fcc Cu Σ9 (221)[1-10] symmetrical tilt grain boundary with Mo impurity, solute at the Cu site with the most free volume, 1 atom per 0.77 nm²
functional: r2SCAN
remark: this method missed its lab check
dopant or impurity segregation energy, bulk Cu substitutional site as zero (negative if trapped): -0.20 eV